DFT results

Ca$_6$Sc$_2$O [Fm$\bar{3}$m] by r2SCAN → mean atomic volume 31.2 A^3/atom
BaSc$_2$Al$_2$O$_7$ [P6$_3$/m], at 4.5 GPa by HSE06 → mean atomic volume 13.0 A^3/atom